First-principles data

* Ruddlesden–Popper Sr3Ti2O7 (space group I4/mmm): SevenNet-0+D3(BJ) (machine-learned potential) formation energy from the elements -3.23 eV atom⁻¹
* TaNb3Au (space group Cmmm, orthorhombic): r2SCAN+SOC (remark: doubtful: it includes the strain energy of another functional's geometry) formation energy from the elements -0.10 eV atom⁻¹